First-principles data

Crystal	Functional	Remark	Length of the breaking Mo-C bond in the transition state [angstrom]	TS imaginary mode frequency with a frozen slab (absolute value) [cm^-1]	Transition-state net Bader charge of the adsorbate [e]	E_ZPE(TS) − E_ZPE(IS) [eV]
transfer of the cyclic CCHCHCHCH ligand from adsorbed Mo(cyclo[CCHCHCHCH])(CO)2(NO) to the Mo(110) surface, giving Mo(CO)2(NO)* and cyclo[CCHCHCHCH]*	rev-vdW-DF2	the barrier may be far too high, as the path may not begin at the reactant's lowest pose; DFT didn't follow the whole path	2.36	89	-2.73	-0.02